formula	system	theory	remark	result
amorphous In-Ga-Zn oxide (In:Ga:Zn = 2:3:1)	O atom (bonded to 2 In and 1 Ga; 2.68 Å from the defect) at interstitial H (charge +1; as a hydroxyl; nearest metals Ga at 2.4 Å, Ga at 2.7 Å, Ga at 2.7 Å, Ga at 3.4 Å and In at 3.5 Å)	r²SCAN	such values missed their lab check; a learned potential made the glass	¹⁷O quadrupolar coupling constant C_Q 4.36 MHz; electric field gradient asymmetry parameter 0.42
Ga-Zn-O in the amorphous phase (Ga:Zn at. ratio 1:2)	O atom (bonded to 4 Zn; 3.65 Å from the defect) at an O vacancy (charge +2; the missing O was bonded to 4 Zn; nearest metals Zn at 1.9 Å, Zn at 2.1 Å, Zn at 2.4 Å, Zn at 3.0 Å and Zn at 3.3 Å)	LAK on r2SCAN geometries	such values missed their lab check; a learned potential made the glass	¹⁷O quadrupolar coupling constant C_Q 1.80 MHz
amorphous In-Ga-Zn oxide (In:Ga:Zn = 1:4:1)	O atom (bonded to 2 In and 2 Ga at 1.82 to 2.22 Å), defect-free, quenched sample 3	LAK on r2SCAN geometries	such values missed their lab check; a learned potential made the glass	¹⁷O quadrupolar coupling constant C_Q -2.02 MHz
amorphous In-Ga oxide (In:Ga = 3:1)	O atom (bonded to 2 In and 2 Ga; 3.94 Å from the defect) at interstitial H (charge -1; as H on metal; nearest metals Ga at 1.7 Å, In at 2.3 Å, Ga at 2.9 Å, Ga at 3.2 Å and In at 3.3 Å)	r²SCAN	such values missed their lab check; a learned potential made the glass; usually not the lowest form at this charge	¹⁷O quadrupolar coupling constant C_Q -2.43 MHz; electric field gradient asymmetry parameter 0.64
In-Ga-O in the amorphous phase (In:Ga at. ratio 2:1)	O atom (bonded to 3 In and 1 Ga at 1.97 to 2.32 Å), pristine structure from quench run 5	r2SCAN with semicore states	such values missed their lab check; a learned potential made the glass	¹⁷O quadrupolar coupling constant C_Q 1.63 MHz
amorphous phase of In-Ga-Zn-O with 3:1:1 cation stoichiometry	O atom (neighbours In at 2.01 Å (which has 5 O), In at 2.05 Å (5 O), In at 2.09 Å (5 O); 2.54 Å from the defect) at an O vacancy with one H 2.9 Å away (charge -1; as H on metal; the missing O was bonded to 2 In, 1 Ga and 1 Zn; the metals nearest to the vacant site are In at 1.4 Å, Ga at 1.7 Å, In at 2.5 Å, Zn at 2.5 Å and In at 3.6 Å)	LAK on r2SCAN geometries	such values missed their lab check; a learned potential made the glass; metals trap two of the electrons, and in HSE06 such forms are almost never as stable as charge +1	¹⁷O quadrupolar coupling constant C_Q 4.33 MHz; electric field gradient asymmetry parameter 0.59
In-Ga-O in the amorphous phase (In:Ga at. ratio 1:5)	O atom (bonded to 1 In and 2 Ga; 3.14 Å from the defect) at an O vacancy with two H 4.0 and 5.8 Å away (charge +2; as one H on metal and a hydroxyl; the missing O was bonded to 3 Ga; the metals nearest to the vacant site are Ga at 2.1 Å, Ga at 2.2 Å, Ga at 2.6 Å, Ga at 2.8 Å and Ga at 3.0 Å)	LAK on r2SCAN geometries	such values missed their lab check; a learned potential made the glass; includes a lasting rearrangement of the glass	¹⁷O quadrupolar coupling constant C_Q 5.09 MHz
amorphous phase of In-Ga-Zn-O with 3:2:1 cation stoichiometry	O atom (bonded to 1 In and 2 Ga at 1.79 to 2.12 Å) (the higher in coupling of 2 such), pristine structure from quench run 4	r2SCAN with semicore states	such values missed their lab check; a learned potential made the glass	¹⁷O quadrupolar coupling constant C_Q 6.47 MHz